DFT results

HSE06 hybrid DFT gives the Br6MnRbV(11-20) surface (P312) (10.0-Å-thick slab) an electron affinity (EA) of 5.18 eV. HSE06 hybrid DFT gives a (10-10) thin film of cadmium oxide (about 13 Å thick, with sulfur in place of the outermost oxygen) an electron affinity (EA) of 5.77 eV. r²SCAN+SOC gives the AgBaBi(11-20) surface (P-6m2) (4.9-Å-thick slab) an electron affinity (EA) of 2.75 eV. r2SCAN meta-GGA predicts that the AsBa2HgSb(100) surface (P21/m) (15.3-Å-thick slab) has an electron affinity (EA) of 2.57 eV.